First-principles data

compound  symmetry  functional  nearest neighbours (Hf–Ir) [Å]  nearest neighbours (Hf–Rh) [Å]  nearest neighbours (Rh–Sn) [Å]
SnIrRhHf  I-4m2  r2SCAN meta-GGA  2.83  2.83  2.83